Hf0.5Zr0.5O2 in the antipolar orthorhombic phase, space group Pbca (No. 61), +1% biaxial strain relative to the polar phase's (001) plane, lowest-energy orientation for this phase, one Hf16Zr16O64 SQS cell by HSE06 on r²SCAN+rVV10 geometries (remark: not checked against measurements) -> shift of the highest occupied level from its position in the polar Pca2_1 film, using anion alignment -0.13 eV, conduction band minimum relative to that of the polar Pca21 film (aligned at the anions) -0.21 eV
antipolar orthorhombic Pbca HfO2 with a strontium cation fraction of 3.12% and a compensating oxygen-vacancy concentration of 1.56% of O sites, +3% biaxial strain relative to the polar phase's (001) plane, lowest-energy orientation for this phase, one Hf31SrO63 SQS cell by HSE06 on r²SCAN+rVV10 geometries (remark: not checked against measurements) -> shift of the highest occupied level from its position in the polar Pca2_1 film, using anion alignment -0.14 eV, conduction band minimum relative to that of the polar Pca21 film (aligned at the anions) 0.52 eV
monoclinic (P21/c) Hf0.5Zr0.5O2 with Ti on 6.25% of the cation sites, clamped to the polar phase's (111) plane at -1% biaxial strain, in its own lowest orientation, one quasi-random Hf15Zr15Ti2O64 cell by HSE06 on r²SCAN+rVV10 geometries (remark: not checked against measurements; the monoclinic phase is strongly distorted) -> shift of the highest occupied level from its position in the polar Pca2_1 film, using anion alignment -0.17 eV, conduction band minimum relative to that of the polar Pca21 film (aligned at the anions) 0.13 eV
non-polar orthorhombic (Pbcn) HfO2 with Al on 6.25% of the cation sites and compensating vacancies on 1.56% of the O sites, clamped to the polar phase's (001) plane at -3% biaxial strain, in its own lowest orientation, one quasi-random Hf30Al2O63 cell by HSE06 on r²SCAN+rVV10 geometries (remark: not checked against measurements) -> shift of the highest occupied level from its position in the polar Pca2_1 film, using anion alignment -0.43 eV, conduction band minimum relative to that of the polar Pca21 film (aligned at the anions) -0.45 eV
tetragonal (P42/nmc) Hf0.5Zr0.5O2 with Ce on 6.25% of the cation sites, clamped to the polar phase's (111) plane at 0% biaxial strain, in its own lowest orientation, one quasi-random Hf15Zr15Ce2O64 cell by HSE06 on r²SCAN+rVV10 geometries (remark: not checked against measurements) -> shift of the highest occupied level from its position in the polar Pca2_1 film, using anion alignment -0.20 eV, conduction band minimum relative to that of the polar Pca21 film (aligned at the anions) 0.09 eV
antipolar orthorhombic Pbca HfO2 with a barium cation fraction of 3.12% and a compensating oxygen-vacancy concentration of 1.56% of O sites, 0% biaxial strain relative to the polar phase's (111) plane, lowest-energy orientation for this phase, one Hf31BaO63 SQS cell by HSE06 on r²SCAN+rVV10 geometries (remark: not checked against measurements) -> shift of the highest occupied level from its position in the polar Pca2_1 film, using anion alignment -0.09 eV, conduction band minimum relative to that of the polar Pca21 film (aligned at the anions) 0.16 eV
tetragonal (P42/nmc) ZrO2:Sc with Sc at a cation-site fraction of 6.25% and compensating V_O at an O-site fraction of 1.56%, -1% biaxial strain relative to the polar phase's (001) plane, lowest-energy orientation for this phase, one Zr30Sc2O63 SQS cell by HSE06 on r²SCAN+rVV10 geometries (remark: not checked against measurements) -> shift of the highest occupied level from its position in the polar Pca2_1 film, using anion alignment -0.13 eV, conduction band minimum relative to that of the polar Pca21 film (aligned at the anions) 0.49 eV
HfO2 with the monoclinic P21/c crystal structure, in-plane cell vectors of the polar phase's (101) plane scaled by +2% biaxial strain, own orientation of lowest energy by HSE06 on r²SCAN+rVV10 geometries (remark: not checked against measurements) -> shift of the highest occupied level from its position in the polar Pca2_1 film, using anion alignment -0.16 eV, conduction band minimum relative to that of the polar Pca21 film (aligned at the anions) -0.19 eV
Ga-doped polar orthorhombic Hf0.5Zr0.5O2 (Pca2₁) with Ga on 6.25% of cation sites and charge-compensating vacancies on 1.56% of O sites, +2% biaxial strain relative to the polar phase's (111) plane, lowest-energy orientation for this phase, one Hf15Zr15Ga2O63 SQS cell by HSE06 on r²SCAN+rVV10 geometries (remark: not checked against measurements) -> shift of the highest occupied level from its position in the polar Pca2_1 film, using anion alignment 0.00 eV, conduction band minimum relative to that of the polar Pca21 film (aligned at the anions) 0.00 eV
Mg-doped polar orthorhombic HfO2 (Pca2₁) with Mg on 3.12% of cation sites and charge-compensating vacancies on 1.56% of O sites, +3% biaxial strain relative to the polar phase's (111) plane, lowest-energy orientation for this phase, one Hf31MgO63 SQS cell by HSE06 on r²SCAN+rVV10 geometries (remark: not checked against measurements) -> shift of the highest occupied level from its position in the polar Pca2_1 film, using anion alignment 0.00 eV, conduction band minimum relative to that of the polar Pca21 film (aligned at the anions) 0.00 eV
Mg-doped polar orthorhombic Hf0.5Zr0.5O2 (Pca2₁) with Mg on 3.12% of cation sites and charge-compensating vacancies on 1.56% of O sites, -3% biaxial strain relative to the polar phase's (111) plane, lowest-energy orientation for this phase, one Zr16Hf15MgO63 SQS cell by HSE06 on r²SCAN+rVV10 geometries (remark: not checked against measurements) -> shift of the highest occupied level from its position in the polar Pca2_1 film, using anion alignment 0.00 eV, conduction band minimum relative to that of the polar Pca21 film (aligned at the anions) 0.00 eV
HfO2 in the tetragonal P42/nmc phase with 6.25% silicon substitution on the cation sublattice, +1% biaxial strain relative to the polar phase's (001) plane, lowest-energy orientation for this phase, one Hf30Si2O64 SQS cell by HSE06 on r²SCAN+rVV10 geometries (remark: not checked against measurements; the polar phase is strongly distorted; the tetragonal cell is distorted, and is tetragonal only on average) -> shift of the highest occupied level from its position in the polar Pca2_1 film, using anion alignment -0.11 eV, conduction band minimum relative to that of the polar Pca21 film (aligned at the anions) 0.06 eV
antipolar orthorhombic Pbca Hf0.5Zr0.5O2 with an yttrium cation fraction of 6.25% and a compensating oxygen-vacancy concentration of 1.56% of O sites, +1% biaxial strain relative to the polar phase's (001) plane, lowest-energy orientation for this phase, one Hf15Zr15Y2O63 SQS cell by HSE06 on r²SCAN+rVV10 geometries (remark: not checked against measurements) -> shift of the highest occupied level from its position in the polar Pca2_1 film, using anion alignment -0.10 eV, conduction band minimum relative to that of the polar Pca21 film (aligned at the anions) 0.08 eV
Ti-doped antipolar orthorhombic Pbca ZrO2 with 6.25% of the cation sites occupied by Ti, -1% biaxial strain relative to the polar phase's (111) plane, lowest-energy orientation for this phase, one Zr30Ti2O64 SQS cell by HSE06 on r²SCAN+rVV10 geometries (remark: not checked against measurements) -> shift of the highest occupied level from its position in the polar Pca2_1 film, using anion alignment -0.11 eV, conduction band minimum relative to that of the polar Pca21 film (aligned at the anions) -0.15 eV
tetragonal (P42/nmc) ZrO2:Ca with Ca at a cation-site fraction of 3.12% and compensating V_O at an O-site fraction of 1.56%, +1% biaxial strain relative to the polar phase's (111) plane, lowest-energy orientation for this phase, one Zr31CaO63 SQS cell by HSE06 on r²SCAN+rVV10 geometries (remark: not checked against measurements) -> shift of the highest occupied level from its position in the polar Pca2_1 film, using anion alignment -0.11 eV, conduction band minimum relative to that of the polar Pca21 film (aligned at the anions) 0.36 eV
polar o-HfO2 with 6.25% of the cations replaced by Ti, +1% biaxial strain relative to the polar phase's (111) plane, lowest-energy orientation for this phase, one Hf30Ti2O64 SQS cell by HSE06 on r²SCAN+rVV10 geometries (remark: not checked against measurements) -> shift of the highest occupied level from its position in the polar Pca2_1 film, using anion alignment 0.00 eV, conduction band minimum relative to that of the polar Pca21 film (aligned at the anions) 0.00 eV
Al-doped polar orthorhombic Hf0.5Zr0.5O2 (Pca2₁) with Al on 6.25% of cation sites and charge-compensating vacancies on 1.56% of O sites, -2% biaxial strain relative to the polar phase's (111) plane, lowest-energy orientation for this phase, one Hf15Zr15Al2O63 SQS cell by HSE06 on r²SCAN+rVV10 geometries (remark: not checked against measurements; the polar phase is strongly distorted; the best-oriented polar phase is strongly distorted) -> shift of the highest occupied level from its position in the polar Pca2_1 film, using anion alignment 0.00 eV, conduction band minimum relative to that of the polar Pca21 film (aligned at the anions) 0.00 eV
antipolar orthorhombic Pbca ZrO2 with a gadolinium cation fraction of 6.25% and a compensating oxygen-vacancy concentration of 1.56% of O sites, +1% biaxial strain relative to the polar phase's (001) plane, lowest-energy orientation for this phase, one Zr30Gd2O63 SQS cell by HSE06 on r²SCAN+rVV10 geometries (remark: not checked against measurements; 4f levels left out) -> shift of the highest occupied level from its position in the polar Pca2_1 film, using anion alignment -0.11 eV, conduction band minimum relative to that of the polar Pca21 film (aligned at the anions) -0.16 eV
polar o-Hf0.5Zr0.5O2 with 6.25% of the cations replaced by Ge, -2% biaxial strain relative to the polar phase's (111) plane, lowest-energy orientation for this phase, one Hf15Zr15Ge2O64 SQS cell by HSE06 on r²SCAN+rVV10 geometries (remark: not checked against measurements) -> shift of the highest occupied level from its position in the polar Pca2_1 film, using anion alignment 0.00 eV, conduction band minimum relative to that of the polar Pca21 film (aligned at the anions) 0.00 eV
polar orthorhombic (Pca21) ZrO2 with Sr on 3.12% of the cation sites and compensating vacancies on 1.56% of the O sites, clamped to the polar phase's (001) plane at +3% biaxial strain, in its own lowest orientation, one quasi-random Zr31SrO63 cell by HSE06 on r²SCAN+rVV10 geometries (remark: not checked against measurements) -> shift of the highest occupied level from its position in the polar Pca2_1 film, using anion alignment -0.07 eV, conduction band minimum relative to that of the polar Pca21 film (aligned at the anions) 0.09 eV
antipolar orthorhombic Pbca ZrO2 with a magnesium cation fraction of 3.12% and a compensating oxygen-vacancy concentration of 1.56% of O sites, +1% biaxial strain relative to the polar phase's (001) plane, lowest-energy orientation for this phase, one Zr31MgO63 SQS cell by HSE06 on r²SCAN+rVV10 geometries (remark: not checked against measurements) -> shift of the highest occupied level from its position in the polar Pca2_1 film, using anion alignment -0.10 eV, conduction band minimum relative to that of the polar Pca21 film (aligned at the anions) 0.02 eV
ZrO2 in the antipolar orthorhombic phase, space group Pbca (No. 61), in-plane cell vectors of the polar phase's (111) plane scaled by +3% biaxial strain, own orientation of lowest energy by HSE06 on r²SCAN+rVV10 geometries (remark: not checked against measurements) -> shift of the highest occupied level from its position in the polar Pca2_1 film, using anion alignment -0.03 eV, conduction band minimum relative to that of the polar Pca21 film (aligned at the anions) -0.30 eV
antipolar orthorhombic Pbca Hf0.5Zr0.5O2 with a scandium cation fraction of 6.25% and a compensating oxygen-vacancy concentration of 1.56% of O sites, -3% biaxial strain relative to the polar phase's (111) plane, lowest-energy orientation for this phase, one Hf15Zr15Sc2O63 SQS cell by HSE06 on r²SCAN+rVV10 geometries (remark: not checked against measurements) -> shift of the highest occupied level from its position in the polar Pca2_1 film, using anion alignment -0.09 eV, conduction band minimum relative to that of the polar Pca21 film (aligned at the anions) -0.09 eV
antipolar orthorhombic (Pbca) ZrO2 with Si on 6.25% of the cation sites, clamped to the polar phase's (001) plane at -1% biaxial strain, in its own lowest orientation, one quasi-random Zr30Si2O64 cell by HSE06 on r²SCAN+rVV10 geometries (remark: not checked against measurements) -> shift of the highest occupied level from its position in the polar Pca2_1 film, using anion alignment 0.03 eV, conduction band minimum relative to that of the polar Pca21 film (aligned at the anions) -0.25 eV